Compound & Functional & Remark & Al–V pair migration energy along [001] (Cu sites) [eV] & Al–V pair migration energy along [2$\bar{3}$0] (Cu sites) [eV] & Diffusion barrier of the Al interstitial or interstitialcy along [001] [eV] & Diffusion barrier of the Al interstitial or interstitialcy along [2$\bar{3}$0] [eV] \\
\hline
Al diffusion along the Σ13 (320)[001] symmetric tilt grain boundary in fcc Cu & RPBE & the same calculation in r2SCAN missed its lab check & 0.55 & 1.12 & 0.82 & 1.21 \\